First-principles data

OH-terminated anatase TiO₂(001) (4.7 terminal OH nm⁻²), intact adsorbed 1,2,4-triazole, adsorbate coverage of 0.78 per nm²
functional: r²SCAN on r²SCAN+rVV10 geometries
remark: the real surface's full reconstruction is left out
shift of the vacuum level by the adsorbate (relative to the adsorbate-free surface): -0.38 eV